Simulation summary

We ran GGA-PBE on a sheet of HfSTe (+1.2% biaxial strain in its plane) and found that its lowest optical phonon at the zone centre (negative if imaginary) is 86.43 cm⁻¹.
We ran GGA-PBE on Al1 O6 Sc1 Y2 (P4/mmm) (remark: doubtful) and found that its hole mass (harmonic mean over directions) is 0.725 m_e.